When Sn_Mo in a-MoN (mean over sites) is calculated with RPBE on r²SCAN geometries (remark: not checked against measurements; a learned potential made the glass; only 2 sites gave a value; sites were chosen for an easy hop of the host's atom), the difference in vacancy-mediated diffusion activation energy from Mo self-diffusion, taken as barrier difference less vacancy binding energy is -1.67 eV.